compound & symmetry & system & method & remark & result \\
\hline
ordered Mg₀.₅Zn₀.₅O & Pmc2₁ & Pd_Mg defect, ordered alloy & r2SCAN & the spin is unsure & local moment on the Pd atom (charge 0, in its PAW sphere) 1.28 μB; local moment on the Pd atom (charge -1, in its PAW sphere) 0.67 μB \\
zincblende aluminum phosphide & F4̄3m & Pdᵢ defect & r2SCAN & the spin is unsure; a lower state may be missing; this charge state isn't settled & local moment on the Pd atom (charge +1, in its PAW sphere) 0.17 μB \\